First-principles data

PF2 adsorbed on the Rh(211) surface / rev-vdW-DF2 / net atoms-in-molecules (AIM) charge of the adsorbate: 0.10 e / work-function difference between the surface with and without the adsorbate, one adsorbate per 1.07 nm²: 0.32 eV / largest harmonic frequency of the adsorbed species: 813 cm-1
cyclo-CH2CH2CH2CHCHCH_ads at the Ru(0001) surface / rev-vdW-DF2 / net atoms-in-molecules (AIM) charge of the adsorbate: -0.26 e / work-function difference between the surface with and without the adsorbate, one adsorbate per 1.02 nm²: -0.99 eV / largest harmonic frequency of the adsorbed species: 2983 cm-1
CCCHO adsorbed on Mo(110) / rev-vdW-DF2 / net atoms-in-molecules (AIM) charge of the adsorbate: -1.84 e / work-function difference between the surface with and without the adsorbate, one adsorbate per 1.12 nm²: -0.05 eV / largest harmonic frequency of the adsorbed species: 3032 cm-1
Ni(c-CCHCHCHCH)(NO) adsorbate on the (111) facet of Ni / rev-vdW-DF2 (remark: a ligand is bound by another atom than usual) / net atoms-in-molecules (AIM) charge of the adsorbate: -0.98 e / work-function difference between the surface with and without the adsorbate, one adsorbate per 0.85 nm²: -0.76 eV / largest harmonic frequency of the adsorbed species: 3091 cm-1
TaH* on the N-terminated ε-TaN(10-11) surface / rev-vdW-DF2 / net atoms-in-molecules (AIM) charge of the adsorbate: 0.61 e / work-function difference between the surface with and without the adsorbate, one adsorbate per 1.12 nm²: -0.40 eV / largest harmonic frequency of the adsorbed species: 1441 cm-1
acetylacetone (enol) adsorbed on bare monoclinic HfO2(001), molecular adsorption, coverage 0.95 nm⁻² / r2SCAN+rVV10 (remark: the surface is metastable, as it has a lower form; at best metastable, as a reacted form is lower in r2SCAN+rVV10; a bond of the surface opens) / net QTAIM charge of the adsorbate: -0.09 e / vacuum-level change caused by the adsorbate: -0.56 eV
HCO surface species on an WSi2(112) slab (tetragonal, Si-terminated) / rev-vdW-DF2 / net atoms-in-molecules (AIM) charge of the adsorbate: -1.93 e / work-function difference between the surface with and without the adsorbate, one adsorbate per 1.24 nm²: -0.06 eV / largest harmonic frequency of the adsorbed species: 2922 cm-1
RuO3(OH) adsorbate on Ru/Si-terminated RuSi(110) in the CsCl structure / rev-vdW-DF2 / net atoms-in-molecules (AIM) charge of the adsorbate: -3.26 e / work-function difference between the surface with and without the adsorbate, one adsorbate per 0.97 nm²: 0.20 eV / largest harmonic frequency of the adsorbed species: 3606 cm-1
SiMe2(NMe2)2 adsorbed on amorphous Si3N4 with 4.3 NH2 and 4.3 NH per nm², coverage 0.86 per nm², intact / r2SCAN+rVV10 (remark: one small patch, and a learned potential made the glass; the surface is metastable, as it has a lower form) / net QTAIM charge of the adsorbate: -0.01 e / vacuum-level change caused by the adsorbate: -0.14 eV
TiN(111) with a full layer of F in place of the next N layer, with adsorbed HfCl4, molecular adsorption, coverage 1.08 nm⁻² / r2SCAN+rVV10 (remark: an idealized termination; at best metastable, as a reacted form is lower in r2SCAN+rVV10) / net QTAIM charge of the adsorbate: 0.03 e / ΔWF on adsorption: 0.10 eV
OH adsorbed on bare Pd(111), coverage 0.95 per nm², intact / r2SCAN+rVV10 / net QTAIM charge of the adsorbate: -0.48 e / ΔWF on adsorption: -0.38 eV / size of the Hirshfeld-partitioned spin moment on the adsorbed species: 0.00 Bohr magnetons
N2O on hydroxylated wurtzite-phase ZnO(0001) carrying 5.6 μ-OH groups per nm², molecular adsorption, coverage 0.92 nm⁻² / r2SCAN+rVV10 (remark: the slab has an unscreened polarization field) / net QTAIM charge of the adsorbate: -0.04 e / vacuum-level change caused by the adsorbate: 0.00 eV